First-principles data

Compound, Symmetry, System, Method, Remark, Principal ²⁹Si hyperfine value (smallest in size) [MHz], Principal ²⁹Si hyperfine value (middle in size) [MHz], Principal ²⁹Si hyperfine value (largest in size) [MHz]
Si, -, "defect pair of Se at a substitutional site and As at a substitutional site, charge 0, spin 1/2, about C3v symmetry, nucleus: Si with 4 Si at 2.36 Å, 5.81 Å from the atom with the most spin, mean of 6 alike", HSE06, probably depends on the cell's size; the isotropic part lacks core polarization, -19.8, -20.0, -21.3
4H-SiC, #186, "defect pair of Cl at the C position and B at the C position, 4H polytype, charge -1, spin 1/2, on the hexagonal site of C and the quasi-cubic site of C, about C1 symmetry, nucleus: Si with 3 C at 1.83 to 1.84 Å, 1 Cl at 2.45 Å and 3 Si at 2.64 to 2.65 Å, with the most spin", HSE06, the isotropic part lacks core polarization, -91.9, -91.9, -226
α-quartz SiO2, #154, "defect pair of Zr at the Si position and Sn at the Si position, charge +1, spin 1/2, about C1 symmetry, nucleus: Si with 4 O at 1.60 to 1.61 Å, 3.38 Å from the atom with the most spin", HSE06, the isotropic part lacks core polarization, 0.47, 1.57, 1.71
zinc-blende Si0.5Ge0.5, -, "Hg at the Si position, an ordered alloy, charge +1, spin 3/2, about Td symmetry, nucleus: Si with 4 Ge at 2.40 Å, 6.8 Å from the atom with the most spin, mean of 12 alike, the higher in isotropic coupling's size of 2 such", HSE06, the ground state is unsure; probably depends on the cell's size; sensitive to the k-mesh; the isotropic part lacks core polarization, 0.77, 1.25, 1.35